| Compound | Symmetry | Method | Result |
|---|---|---|---|
| Tl2Mn2AsS6 | C2/m, no. 12 | DFT (r2SCAN) | nearest neighbours (Mn–S) 2.42 Å; nearest neighbours (As–S) 2.51 Å; nearest neighbours (Tl–S) 3.14 Å |
| Ba6Sr8Ni | R-3, no. 148 | DFT (r2SCAN) | magnetic moment 0.00 μB/atom |